Calculations on Sr2MgPd3Ge4 [No. 21] with HISS yield an average DOS within approximately ±0.4 eV of the Fermi level of 0.367 states/eV per atom.
With DFT-LDA, we obtain for Ni-site Pd (PdNi) in Na2NiH4 [No. 139] (1 in 9) an average DOS within approximately ±0.4 eV of the Fermi level of 0.154 states/eV per atom.
With r2SCAN meta-GGA, we obtain for a neutral W-on-Se antisite defect (WSe) (site 1 of 7) in TaW3SSe7 [No. 8] (24-atom cell) an average DOS within approximately ±0.4 eV of the Fermi level of 0.392 states/eV per atom.
Calculations on Sn-site Sb (SbSn) in CaZnSn [No. 186] (1 in 8) with MS1 yield an average DOS within approximately ±0.4 eV of the Fermi level of 0.243 states/eV per atom.
With BEEF-vdW, we obtain for Au2CuAgGe8P8 [No. 3] an average DOS within approximately ±0.4 eV of the Fermi level of 0.325 states/eV per atom.
Calculations on a neutral Te-site vacancy (VTe) (site 2 of 2) in La8SnBi3Te4 [No. 166] (32-atom cell) with HSE06 hybrid DFT yield an average DOS within approximately ±0.4 eV of the Fermi level of 0.375 states/eV per atom.
Calculations on Ba-site Ca (CaBa) in BaZnGa [No. 194] (1 in 8) with GGA-PBEsol yield an average DOS within approximately ±0.4 eV of the Fermi level of 0.836 states/eV per atom.
Calculations on a neutral Sb-on-Pd antisite defect (SbPd) in Pd3NiSb8 [No. 148] (24-atom cell) with r2SCAN+SOC yield an average DOS within approximately ±0.4 eV of the Fermi level of 0.370 states/eV per atom.
Calculations on Nb2Mo6CN7 [No. 156] with MS0 yield an average DOS within approximately ±0.4 eV of the Fermi level of 0.300 states/eV per atom.
With BLYP, we obtain for Cu-site Cd (CdCu) in Cu2Al3 [No. 164] (1 in 12) an average DOS within approximately ±0.4 eV of the Fermi level of 0.300 states/eV per atom.
Calculations on a neutral Si vacancy (next to 3 Ge and 1 Si) in Ge3Si4C3 [Cm] (30-atom cell) with r2SCAN meta-GGA yield an average DOS within approximately ±0.4 eV of the Fermi level of 0.151 states/eV per atom.
Calculations on ordered In1.5Ga0.5S2Te [No. 8] with mBEEF yield an average DOS within approximately ±0.4 eV of the Fermi level of 0.051 states/eV per atom.
Calculations on a neutral O-site vacancy (VO) in LaCu2O4 [No. 88] (28-atom cell) with GGA-PBEsol yield an average DOS within approximately ±0.4 eV of the Fermi level of 0.398 states/eV per atom, a spin polarisation of the electronic states near the Fermi level of 13.84 %, a net μ_spin per cell of 1.774 μ_B and a maximum atom-resolved spin moment of 0.290 μ_B.
Calculations on D022 niobium trialuminide [No. 139] with HISS yield an average DOS within approximately ±0.4 eV of the Fermi level of 0.120 states/eV per atom.
With DFT-LDA, we obtain for a neutral Mg vacancy in MgSc3N [Pm-3m] (35-atom cell) an average DOS within approximately ±0.4 eV of the Fermi level of 0.905 states/eV per atom.
Calculations on ordered Mg1.5Zn0.25Cd0.25IrSi [No. 8] with vdW-DF2 yield an average DOS within approximately ±0.4 eV of the Fermi level of 0.230 states/eV per atom.